Within PET-MAD-S 1.6 (machine-learned potential), Hg4MgZnSe4Te2 (C222) is found to have a volume of 29.7 Å³/atom.

Within DFT (LDA), SrAg4P2 (R-3m) is found to have a density of states within about 0.2 eV of the Fermi level of 0.119 states/eV per atom.

thortveitite-type cobalt pyroarsenate was studied in DFT-HSE06 (remark: doubtful: two programs disagree under PBEsol), where its lowest optical phonon at the zone centre (negative if imaginary) equals -336.0 cm⁻¹.

Zn2NiSi (P63/mmc) was studied in HISS, where its calculated band gap equals 0.00 eV.

Sr3Ti2SnO9 (P-3m1) (-3.6% [11-20] uniaxial strain) was studied in mTASK, where its calculated smallest direct gap equals 3.813 eV.

InBPSb (R3m) (uniaxially strained by -1.5% along [0001], zero transverse strain) was studied in B1WC, where its calculated smallest direct gap equals 1.397 eV.

Pd2CuIn (I4/mmm) was studied in HSE12 (remark: without LO-TO splitting), where its highest zone-center phonon equals 197 cm-1.

Within N12, Zn3Ag (Cmmm) is found to have a density of states within about 0.2 eV of the Fermi level of 0.265 states/eV per atom and a mean Fermi velocity of 10.71 10⁵ m/s.

Within PET-OMAD-S (machine-learned potential), CaZrPbO5 (P-1) (+1.2% [100] uniaxial strain) is found to have a volume of 14.1 Å³/atom.

Within DFT-r2SCAN, ZnReO3 (R-3) (lattice parameters set to ZnMnO3 values) is found to have a mean distance to the nearest neighbour of 1.900 Å and a mean distance from the Re site to its 6 nearest neighbours of 2.009 Å.

Na2PbGeSe4 (Cm) (+2.25% (010) biaxial strain) was studied in SevenNet-l3i5 (machine-learned potential) (remark: without LO-TO splitting), where its highest zone-center phonon equals 253 cm-1.

ordered AlP0.5As0.25Sb0.25 (R3m) (+1.5% (0001) biaxial strain) was studied in r²SCAN50, where its calculated band gap equals 3.10 eV.